DFT results

With r2SCAN with a full core hole, we obtain for an O atom (neighbours Zn at 1.93 Å (which has 5 O), Zn at 1.96 Å (4 O), Zn at 2.13 Å (4 O), In at 2.36 Å (6 O)) in non-crystalline InGaZnO4 (defect-free, melt-quenched sample 8, broadened by 1 eV, energy scale aligned to the experimental peak of ZnO) (remark: such values missed their lab check; a learned potential made the glass) an O K-edge absorption onset at a cross section of 0.25 Mb of 531.61 eV, an O K-edge absorption centroid position in the 528–548 eV window of 538.48 eV, an oxygen K-edge absorption peak energy (1st of 2 peaks) of 533.5 eV and a photon energy of O K-edge absorption peak 2 of 2 of 537.8 eV.